When ordered W$_{0.75}$Mo$_{0.25}$Te$_{2}$ [No. 187] (-1.5% isotropic strain within the (0001) plane) is calculated with DFT-LDA, the effective mass of electrons is 0.42 m_e.
When rock-salt silver monochloride is calculated with GFN1-xTB (tight binding), the effective mass of electrons is 0.74 m_e. When it is measured, the electron mass is 0.41 m_e (polaron).
We ran DFT (r2SCAN) on K2NiF4-type calcium orthosilicate and found that its effective mass of electrons is 0.62 m_e.
When GaIn$_{2}$N$_{4}$Y [No. 6] (uniaxially strained by -1% along [001]) is calculated with DFT (PBEsol), the effective mass of electrons is 0.12 m_e.
We ran DFT (r2SCAN) on monoclinic indium digermanate and found that its effective mass of electrons is 0.27 m_e.
When BaSrZr2O6 [Imm2] (-1% biaxial strain in the (010) plane) is calculated with DFT (PBEsol), the effective mass of electrons is 0.68 m_e.
We ran DFT (r2SCAN) on ordered Cs$_{0.6}$Na$_{0.4}$Br [No. 139] and found that its effective mass of electrons is 0.40 m_e.
When TiSiC2 [P63mc] is calculated with DFT-LDA, the effective mass of electrons is 0.64 m_e.
We ran WC on a sheet of SnBiSbTe4 (-3% biaxial strain in its plane) (remark: doubtful) and found that its effective mass of electrons is 0.24 m_e.
When AlAs$_{6}$Ga$_{4}$In [No. 146] is calculated with r²SCAN+D4, the effective mass of electrons is 0.07 m_e.
We ran GLLB-SC on AlB$_{3}$N$_{4}$ [No. 25] and found that its effective mass of electrons is 0.83 m_e.
When AlN$_{2}$Y [No. 187] is calculated with DFT-LDA, the effective mass of electrons is 0.17 m_e.
We ran DFT-LDA on GaIn$_{3}$N$_{6}$Sc$_{2}$ [No. 8] (+1.2% isotropic strain within the (001) plane) and found that its effective mass of electrons is 0.19 m_e.
We ran GLLB-SC on ordered Sn$_{0.5}$Ge$_{2.5}$N$_{4}$ [No. 216] (uniaxially strained by +1.6% along [001]) and found that its effective mass of electrons is 0.15 m_e.
We ran DFT (PBE) on MgZn2O3 [Imm2] (+2% uniaxial strain along [010], other dimensions held) and found that its effective mass of electrons is 0.22 m_e.
We ran r²SCAN+D3(BJ) on ordered AlAs$_{0.75}$Sb$_{0.25}$ [No. 8] (+1% isotropic strain within the (010) plane) (remark: doubtful) and found that its effective mass of electrons is 0.13 m_e.
We ran DFT (PBEsol) on CdZnW2O8 [P2] and found that its effective mass of electrons is 1.64 m_e.
We ran PBE+D4 on double perovskite AlO$_{6}$SbSr$_{2}$ (P = 15 GPa) and found that its effective mass of electrons is 0.35 m_e.
We ran DFT (r2SCAN) on HfO$_{8}$SiTi$_{2}$ [No. 6] (uniaxially strained by +1.5% along [010]) and found that its effective mass of electrons is 1.29 m_e.
When ordered Sr$_{0.5}$Ca$_{0.5}$SnO$_{3}$ [No. 225] is calculated with DFT-LDA, the effective mass of electrons is 0.21 m_e.
When Ge$_{2}$SbScTe$_{5}$ [No. 156] is calculated with rev-vdW-DF2 (remark: doubtful), the effective mass of electrons is 0.26 m_e.
When fluorite titanium(IV) oxide [No. 225] is calculated with BLYP, the effective mass of electrons is 0.80 m_e. When TiO2 (anatase, I41/amd) is measured, the electron mass is 1 m_e (smallest effective mass, slightly oxygen-deficient).
We ran DFT (PBEsol) on CuMnRbS$_{2}$ [No. 119] (-1% isotropic strain within the (100) plane) and found that its effective mass of electrons is 0.84 m_e.
When ordered Hf$_{0.25}$Zr$_{0.75}$O$_{2}$ [No. 21] (-1.5% isotropic strain within the (100) plane) is calculated with DFT (PBE), the effective mass of electrons is 0.62 m_e.
When quartz-type gallium(III) phosphate (-1% isotropic strain within the (0001) plane) is calculated with DFT (PBE), the effective mass of electrons is 0.51 m_e.
We ran rev-vdW-DF2 on ilmenite-type ZnTiO3 [R-3] (remark: doubtful) and found that its effective mass of electrons is 3.38 m_e.
We ran DFT (PBEsol) on CdGa$_{2}$O$_{6}$Pb [No. 148] (P = 3 GPa) and found that its effective mass of electrons is 0.22 m_e.
When CaHf$_{2}$O$_{6}$Pb [No. 123] is calculated with DFT (PBEsol) (remark: doubtful), the effective mass of electrons is 0.47 m_e.
When Y2Sc2InN5 [R3m] is calculated with DFT (PBEsol), the effective mass of electrons is 0.33 m_e.
When ordered Sn$_{0.5}$Ge$_{0.25}$Si$_{0.25}$O$_{2}$ [No. 35] is calculated with mBJ, the effective mass of electrons is 0.30 m_e.
When Mg2Zn3O5 [Imm2] (-2.25% biaxial strain in the (001) plane, other dimensions held) is calculated with r²SCAN+D3(BJ), the effective mass of electrons is 0.29 m_e.
When K2TaNbO6 [P4mm] (+0.8% biaxial strain in the (001) plane) is calculated with DFT (PBE) (remark: doubtful), the effective mass of electrons is 0.42 m_e.